| Formula | Symmetry | System | Functional | Remark | Result | measured |
|---|---|---|---|---|---|---|
| Sm2GeO2(BO3)2 | C2/c | - | HSE06 hybrid DFT | 4f levels left out | computed least direct gap 6.13 eV | - |
| murdochite-type Mg6MnO8 | - | - | HSE06 hybrid DFT | - | computed least direct gap 4.78 eV; density 3.74 g/cm³; energy above competing phases -13 meV/atom | - |
| cubic pyrochlore cadmium pyroniobate | - | - | HSE06 hybrid DFT | - | computed least direct gap 4.01 eV | - |
| CdBeS2 | Pna21 | - | HSE06 hybrid DFT | - | computed least direct gap 3.60 eV | - |
| KAgBiCl5 | P-1 | no spin | HSEsol | - | computed least direct gap 3.43 eV; density 3.56 g/cm³ | - |
| Cu4FeGe2S7 | C2 | - | r2SCAN meta-GGA | - | computed least direct gap 0.91 eV | - |
| Bi2OSe2 | P4/nmm | - | HSE06 hybrid DFT | - | computed least direct gap 1.11 eV | - |
| BeTe | F-43m | - | r2SCAN+rVV10 | - | computed least direct gap 4.01 eV | smallest direct gap = 4.1 eV (zinc blende, 300 K, optical reflection) |
| scheelite-type potassium pertechnetate | I41/a | - | HSE06 hybrid DFT | - | computed least direct gap 4.71 eV; computed band gap with spin-orbit coupling 4.71 eV | - |
| Ca2MgAsN | P21/m | - | HSE06 hybrid DFT | - | computed least direct gap 1.78 eV; computed band gap with spin-orbit coupling 1.77 eV | - |
| HgMnTeO6 | P312 | - | HSE06 hybrid DFT | - | computed least direct gap 3.15 eV; density 7.19 g/cm³; energy above competing phases -28 meV/atom | - |
| ZnBeSe2 | I-42d | - | HSE06 hybrid DFT | - | computed least direct gap 3.61 eV; computed band gap with spin-orbit coupling 3.47 eV | - |